r2SCAN gives a neutral vacancy on the Te sublattice (VTe) (next to 2 Hg and 2 Mg) in Hg3MgSe2Te2 (Pmm2) (32-atom host supercell) a mean radial displacement of the defect's first coordination shell (positive outward) of -0.331 Å and a maximum change in position of a host atom of 1.006 Å.

r2SCAN predicts that a neutral Pt antisite on the Ge site (PtGe) in GePt2Y (P63/mmc) (32-atom host supercell) has a mean radial displacement of the defect's first coordination shell (positive outward) of 0.078 Å and a maximum change in position of a host atom of 0.099 Å.

PBEsol predicts that a neutral Ir-on-Fe antisite in WFeIr6 (P4/mmm) (32-atom cell) has a mean radial displacement of the defect's first coordination shell (positive outward) of 0.007 Å and a maximum change in position of a host atom of 0.007 Å.

r2SCAN+D3(BJ) gives a neutral vacancy on the Se sublattice (VSe) (4-fold site) in GaInSe3 (C2/m) (30-atom host supercell) a mean radial displacement of the defect's first coordination shell (positive outward) of 0.001 Å and a maximum change in position of a host atom of 1.128 Å.

r2SCAN predicts that a neutral Ca-on-Zn antisite in CaZnGa3 (I-4m2) (25-atom cell) has a mean radial displacement of the defect's first coordination shell (positive outward) of 0.202 Å and a maximum change in position of a host atom of 0.214 Å.

r2SCAN predicts that a neutral Ba vacancy in Ba4BiP (P4/mmm) (24-atom cell) has a mean radial displacement of the defect's first coordination shell (positive outward) of -0.149 Å and a maximum change in position of a host atom of 0.549 Å.

r2SCAN+rVV10 predicts that a neutral Te antisite on the Se site (TeSe) (site 2 of 3) in Se3TaTeW (Imm2) (24-atom host supercell) has a mean radial displacement of the defect's first coordination shell (positive outward) of 0.048 Å and a maximum change in position of a host atom of 0.061 Å.

r2SCAN predicts that a neutral Hf antisite on the Zn site (HfZn) in Hf4InN2Zn (P-6m2) (32-atom host supercell) has a mean radial displacement of the defect's first coordination shell (positive outward) of 0.041 Å and a maximum change in position of a host atom of 0.225 Å.

PBEsol predicts that a neutral vacancy on the U sublattice (VU) in uranium monoantimonide (Fm-3m) (32-atom host supercell) has a mean radial displacement of the defect's first coordination shell (positive outward) of -0.101 Å and a maximum change in position of a host atom of 0.101 Å.

r2SCAN gives a neutral Nb antisite on the Ti site (NbTi) in As2NbSi2Ti (P4mm) (24-atom host supercell) a mean radial displacement of the defect's first coordination shell (positive outward) of 0.017 Å and a maximum change in position of a host atom of 0.019 Å.

r2SCAN predicts that a neutral vacancy on the Zn sublattice (VZn) (next to 8 Au and 4 Zn) in Au2NbZn3 (P4/mmm) (24-atom host supercell) has a mean radial displacement of the defect's first coordination shell (positive outward) of -0.022 Å and a maximum change in position of a host atom of 0.036 Å.

HSE06 gives a neutral Se antisite on the Te site (SeTe) (next to 4 Zn) in BeSeTe3Zn3 (Cm) (32-atom host supercell) a mean radial displacement of the defect's first coordination shell (positive outward) of -0.121 Å and a maximum change in position of a host atom of 0.157 Å.

r2SCAN predicts that a neutral vacancy on the Ti sublattice (VTi) in Al4Co2TaTi (P4mm) (32-atom host supercell) has a mean radial displacement of the defect's first coordination shell (positive outward) of -0.018 Å and a maximum change in position of a host atom of 0.166 Å.

r2SCAN predicts that a neutral Sb vacancy (5-fold site) in La2PdNi4Sb3 (P-4m2) (30-atom cell) has a mean radial displacement of the defect's first coordination shell (positive outward) of -0.735 Å and a maximum change in position of a host atom of 1.782 Å.

r2SCAN gives a neutral vacancy on the Ni sublattice (VNi) (next to 3 Ge and 3 Ni) in GeNi4SiSr2 (P-3m1) (32-atom host supercell) a mean radial displacement of the defect's first coordination shell (positive outward) of -0.005 Å and a maximum change in position of a host atom of 0.136 Å.

r2SCAN gives a neutral vacancy on the Te sublattice (VTe) (next to 2 Bi and 4 In) in BiIn3Te4 (I4/mmm) (32-atom host supercell) a mean radial displacement of the defect's first coordination shell (positive outward) of -0.356 Å and a maximum change in position of a host atom of 1.694 Å.

r2SCAN predicts that a neutral Al vacancy in In3AlN2P2 (Amm2) (32-atom cell) (remark: doubtful: the result may have an error that comes from the set-up or the analysis) has a mean radial displacement of the defect's first coordination shell (positive outward) of 0.710 Å.

r2SCAN predicts that a neutral Pb-on-Sn antisite (next to 6 Se) in Pb3Sn2Se4Te (Cm) (30-atom cell) has a mean radial displacement of the defect's first coordination shell (positive outward) of 0.041 Å and a maximum change in position of a host atom of 0.100 Å.

r2SCAN gives a neutral vacancy on the Zn sublattice (VZn) (5-fold site) in Ca2Ga4SiZn3 (P-4m2) (30-atom host supercell) a mean radial displacement of the defect's first coordination shell (positive outward) of -0.133 Å and a maximum change in position of a host atom of 0.146 Å.

r2SCAN predicts that a neutral vacancy on the Te sublattice (VTe) (site 2 of 4) in SeTe4Zn5 (Cm) (30-atom host supercell) has a mean radial displacement of the defect's first coordination shell (positive outward) of -0.328 Å and a maximum change in position of a host atom of 1.120 Å.

r2SCAN+rVV10 predicts that a neutral vacancy on the Se sublattice (VSe) (site 1 of 3) in Ge4Se3Te (Pm) (32-atom host supercell) has a mean radial displacement of the defect's first coordination shell (positive outward) of -0.454 Å and a maximum change in position of a host atom of 0.504 Å.

r2SCAN gives a neutral Cu-on-Se antisite (3-fold site) in Pt4CuSe8 (R-3m) (26-atom cell) a mean radial displacement of the defect's first coordination shell (positive outward) of 0.018 Å and a maximum change in position of a host atom of 0.157 Å.

r2SCAN predicts that a neutral As vacancy (site 5 of 7) in In4Al4PAs7 (R3m) (48-atom cell) has a mean radial displacement of the defect's first coordination shell (positive outward) of -0.327 Å and a maximum change in position of a host atom of 0.444 Å.

r2SCAN predicts that a neutral vacancy on the Sr sublattice (VSr) in Cr2K2O8Sr (R-3m) (52-atom host supercell) (remark: doubtful: the cell's symmetry or starting geometry may have kept it from a lower structure) has a mean radial displacement of the defect's first coordination shell (positive outward) of 0.116 Å and a maximum change in position of a host atom of 0.116 Å.